- hexagonal ruthenium (space group P6_3/mmc, hexagonal), Ta substituting for Ru at the I1 intrinsic stacking fault on (0001): RPBE on r2SCAN geometries (remark: not checked against measurements) E_seg at the site nearest the fault plane, negative for binding -0.182 eV
- hexagonal silicon carbide (space group P6_3mc, hexagonal), interstitial Li at the (5,3) triple Shockley stacking fault on the (0001) plane, 4H polytype, Zhdanov numbers counted towards the Si face, charge +1: PBEsol on rescaled r2SCAN geometries (VASP) (remark: not checked against measurements; uncertain by about 0.01 eV from the potential step across the fault) ΔE_seg (most stable site in or adjacent to the polar fault vs. the side where the guest is lower in energy, < 0 if bound) 0.064 eV